Simulation summary

| Crystal | Symmetry | System | Functional | Remark | net μ_spin per cell [μB] | Maximum site-projected spin moment [μB] |
|---|---|---|---|---|---|---|
| orthorhombic Na2FeBr4 | No. 65 | chlorine-for-bromine substitution (Cl_Br) (5-fold site), with 12.5% chlorine | TASK | - | 8 | 3.704 |
| triclinic HfSnS3Se | No. 2 | arsenic-for-sulfur substitution (As_S) (site 1 of 3), 1 in every 12 substituted | r²SCAN+rVV10 | - | 0.972 | 0.347 |
| 3R-InSe | - | iridium-for-indium substitution (Ir_In) (site 2 of 2), 1 in every 14 substituted | TASK | - | 2 | 1.197 |
| rhombohedral Al6C3N2 | No. 166 | lead-for-aluminum substitution (Pb_Al) (next to 3 C), 1 in every 18 substituted | DFT-r2SCAN | doubtful: the moment doesn't fit the electron count, so bands are partly filled on this k-mesh | 0.625 | 0.013 |
| rhombohedral LiCaCl3 | No. 161 | yttrium-for-calcium substitution (Y_Ca), 1 in every 6 substituted | DFT-PBEsol | - | 1 | 0.427 |
| trigonal Na2TiF6 | No. 162 | oxygen-for-fluorine substitution (O_F), 1 in every 18 substituted | DFT-r2SCAN | - | 1 | 0.843 |
| hexagonal perovskite Ba5Ta4O15 | - | sodium-for-barium substitution (Na_Ba) (site 1 of 3), 1 in every 5 substituted | DFT (LDA) | doubtful | 0.428 | 0.022 |
| rhombohedral GaS | No. 166 | molybdenum-for-gallium substitution (Mo_Ga), 1 in every 14 substituted | rVV10 | - | 1 | 0.634 |
| cubic SnO2 | No. 205 | zinc-for-tin substitution (Zn_Sn), 1 in every 16 substituted | r²SCAN+rVV10 | - | 2 | 0.189 |
| orthorhombic AgCu2PS4 | No. 31 | antimony-for-sulfur substitution (Sb_S) (site 1 of 3), 1 in every 16 substituted | DFT (LDA) | doubtful | 0.002 | 0.000 |
| monoclinic Ga4Al2PAs5 | No. 6 | neutral aluminum vacancy defect (Vac_Al) (site 2 of 2), 24-atom supercell | DD-PBE0 | doubtful | 0.256 | 0.067 |
| monoclinic K2Cr2O7 | No. 15 | neutral oxygen vacancy defect (Vac_O) (site 4 of 4), 44-atom supercell | r²SCAN+rVV10 | - | 2 | 1.419 |
| monoclinic AgHgPS4 | No. 7 | antimony-for-sulfur substitution (Sb_S) (site 1 of 4), 1 in every 16 substituted | DFT-r2SCAN | - | 1 | 0.277 |
| RbScCr2O8 | C2/m | neutral Cr interstitial, 36-atom cell | PBEsol+U | - | 6 | 3.137 |
| orthorhombic Zr2TiGeO8 | No. 35 | nitrogen-for-oxygen substitution (N_O) (site 1 of 4), 1 in every 16 substituted | DFT-PBEsol | - | 0.999 | 0.533 |
| Na2CrF4 | P21/c | Br substituting for F (3-fold site), 1 in 16 | DFT-PBEsol | - | 16 | 3.186 |